Calculated properties

Compound, Space group, Case, Method, Remark, "E_f − E_f,min for B sites, Si-rich limit bounded by zero native defect formation energy [eV]"
hexagonal vanadium disilicide, #180, substitutional boron on the silicon site, RPBE, not checked against measurements, 1.23